SCAN predicts that YC6 (Pm-3m) has a density of states within about 0.2 eV of the Fermi level of 0.290 states/eV per atom. AM05 gives beta1-NiZn a density of states within about 0.2 eV of the Fermi level of 0.297 states/eV per atom, a mean Fermi velocity of 7.266 10⁵ m/s, a Drude plasma energy (mean over directions) of 6.377 eV, a Drude plasma energy (in the basal plane) of 5.463 eV, a Drude plasma energy (along c) of 7.894 eV and a resistivity times mean free path, ρλ (mean over directions) of 9.740 10⁻¹⁶ Ω m². PBEsol gives LaRuGa (P4/nmm) a density of states within about 0.2 eV of the Fermi level of 0.467 states/eV per atom, a shear modulus (Hill average) of 22.14 GPa, a Young's modulus (Hill average) of 59.71 GPa, an elastic constant C11 of 150.6 GPa, an elastic constant C12 of 67.62 GPa and an elastic constant C13 of 27.69 GPa. PBEsol gives Sc2In (P63/mmc) a density of states within about 0.2 eV of the Fermi level of 1.389 states/eV per atom, a Drude plasma energy (mean over directions) of 2.876 eV, a Drude plasma energy (in the basal plane) of 2.301 eV, a Drude plasma energy (along c) of 3.772 eV, a resistivity times mean free path, ρλ (mean over directions) of 13.97 10⁻¹⁶ Ω m² and a resistivity times mean free path, ρλ (in the basal plane) of 21.18 10⁻¹⁶ Ω m². LDA (VWN) gives MgCu2 (P6/mmm) (lattice parameters set to LaCu2 values) a density of states within about 0.2 eV of the Fermi level of 0.363 states/eV per atom and a mean Fermi velocity of 9.355 10⁵ m/s. PBEsol predicts that Hf3TiN4 (P-6m2) has a density of states within about 0.2 eV of the Fermi level of 0.273 states/eV per atom. PBEsol predicts that rock-salt LaP (Fm-3m) has a density of states within about 0.2 eV of the Fermi level of 0.112 states/eV per atom. PBE predicts that HfC2 (P6/mmm) (on the lattice of HfB2) has a density of states within about 0.2 eV of the Fermi level of 0.306 states/eV per atom and a mean Fermi velocity of 7.971 10⁵ m/s. PBE predicts that HfZr3N4 (I4/mmm) has a density of states within about 0.2 eV of the Fermi level of 0.319 states/eV per atom. PBE gives Ti2VCN2 (I4/mmm) a density of states within about 0.2 eV of the Fermi level of 0.421 states/eV per atom. PBEsol predicts that LiRhGa2 (Fm-3m) has a density of states within about 0.2 eV of the Fermi level of 0.376 states/eV per atom, a mean Fermi velocity of 8.330 10⁵ m/s, a shear modulus (Hill average) of 42.15 GPa, a Young's modulus (Hill average) of 113.5 GPa, an elastic constant C11 of 140.4 GPa and an elastic constant C12 of 113.7 GPa. PBEsol predicts that TiAl2 (Cmcm) (on the lattice of TiSi2) has a density of states within about 0.2 eV of the Fermi level of 0.533 states/eV per atom. LDA predicts that InAl2P2Sb (P3m1) (lattice parameters set to InAl2P2As values) has a density of states within about 0.2 eV of the Fermi level of 0.160 states/eV per atom. PBEsol gives B2 ScPt (Pm-3m) a density of states within about 0.2 eV of the Fermi level of 0.585 states/eV per atom, a mean Fermi velocity of 7.679 10⁵ m/s, a Drude plasma energy (mean over directions) of 7.317 eV and a resistivity times mean free path, ρλ (mean over directions) of 7.178 10⁻¹⁶ Ω m². rSCAN gives body-centered cubic Li a density of states within about 0.2 eV of the Fermi level of 0.444 states/eV per atom and a mean Fermi velocity of 9.181 10⁵ m/s. r2SCAN predicts that LuS (Fm-3m) (lattice parameters set to LaS values) has a density of states within about 0.2 eV of the Fermi level of 0.613 states/eV per atom, a mean Fermi velocity of 6.835 10⁵ m/s, a shear modulus (Hill average) of 5.66 GPa, a Young's modulus (Hill average) of 15.33 GPa, an elastic constant C11 of 33.62 GPa and an elastic constant C12 of 9.68 GPa.